Simulation summary

N on C's site with added H near the interface of nitrided SiO2 on the polar faces of 4H-SiC, Si-face 4H-SiC(0001)/nitrided SiO$_2$ interface 1, 3.8 Å on the 4H-SiC side by HISS (remark: one site in one model; shallow levels aren't counted; its depth differs with its charge) → thermodynamically stable charge state with E$_F$ at the 4H-SiC valence band maximum 2 e, defect charge state with the Fermi level at the conduction band edge of 4H-SiC 0.00 e